Simulation summary

Q: What does r2SCAN+rVV10 give for Sc+Nb co-substituted HfO2 with the tetragonal P42/nmc structure (cation-site fractions: 3.12% Sc, 3.12% Nb) (zero pressure, one Hf30ScNbO64 SQS)?
A: The ECN(Sc) is 6.4, the mean bond length at Sc sites is 2.162 angstrom, the ECN(Hf) is 6.6, the mean bond length at Hf sites is 2.137 angstrom, the ECN(Nb) is 4.3 and the mean bond length at Nb sites is 1.925 angstrom.

Q: What does ωB97M-V//ωB97X-D3(BJ) give for the gas-phase dissociation BHMeCl⁺ → BMeCl + H⁺ (remark: not checked against measurements)?
A: The ΔE_diss(0 K) is 7.29 eV.

Task: estimate the r2SCAN-D4/SMD//B3LYP-D4 result for the Si–O bond-breaking step in the wet etching of SiO2 (modeled by the SiF3-OSiH3 cluster) by aqueous HO2⁻ with retention of the etchant's O–O bond (3 extra explicit H2O, [etchant] = 1 M, associative pathway) (remark: this method missed its lab check; in ωB97M-V/SMD it lies below a neighboring minimum, so is no barrier from that side).
Answer: Gibbs free energy of the fifth transition state (Si–O bond cleavage) relative to the separated reactants at 25 °C -26.9 kJ/mol

Task: estimate the RPBE//rev-vdW-DF2 result for CHCHCHCC bound to the silicon-terminated (10-11) face of hexagonal-phase MoSi2 (remark: the same calculation in rev-vdW-DF2 missed its lab check).
Answer: formation energy w.r.t. CH4(g) + H2(g) 7.25 eV

Q: What does ωB97M-V//ωB97X-D3(BJ) give for the fragmentation pathway [SiH(OH)]⁺ → Si(OH) + [H]⁺ (gas phase) (remark: not checked against measurements)?
A: The ΔE_diss(0 K) is 7.92 eV.

Q: What does ωB97M-V/C-PCM//B3LYP-D4 give for the aqueous cleavage of the In-N bond of [In(OH)3-NH2]⁻ (a cluster model of InN in an alkali) by H2O2 (keeping its O-O bond) (3 additional explicit waters, etchant concentration 1 mol/L, via initial coordination of the entering group to the metal) (remark: this method missed its lab check; the change with temperature is unreliable; the metal has fewer neighbors than in many solids, so may react far more easily than its film; the metal may hold too few waters; ωB97M-V's barriers on metals are below measured ones)?
A: The log10 of the Eyring rate constant per bond (s⁻¹) at 80 °C and 1 M etchant is 7.7.

Q: What does r2SCAN+rVV10 give for model 2 of the a-SiO2/a-InGaZnO4 interface with a nearby oxygen vacancy (2.3 Å into the amorphous InGaZnO4 from interface 1, total charge 0, reaction: the O vacancy + H2 → 2 H on its cations) (remark: one path at one site in one model; not checked against measurements)?
A: The initial-state energy, EIS, with the lone neutral site and H2 in the gas phase as the energy zero is 0.23 eV, the relative energy of the transition state (zero: separated neutral site and H2 gas molecule) is 1.09 eV and the energy change from the isolated neutral site and gaseous H2 to the final state is -0.52 eV.

Q: What does r2SCAN+rVV10 give for Er-doped monoclinic Hf0.5Zr0.5O2 (P21/c) with Er on 6.25% of cation sites and charge-compensating vacancies on 1.56% of O sites (film constrained in plane to the (001) net of the polar phase, biaxially strained by +2%, own lowest-energy orientation, alloy modeled by one Hf15Zr15Er2O63 SQS)?
A: The mean Born effective charge on Er atoms is 3.87 e, the mean Born effective charge on Hf atoms is 5.14 e, the mean Born effective charge on Zr atoms is 5.23 e and the mean Born effective charge on O atoms is -2.59 e.